[HSE06] Ag18CuN6Se5O18 in #143: calculated band gap = 0.2 eV
[r²SCAN+rVV10] Ba2GeAs2 in P21/c: density = 5.29 g/cm³, energy above competing phases = -22 meV/atom, cohesive energy = 4.03 eV/atom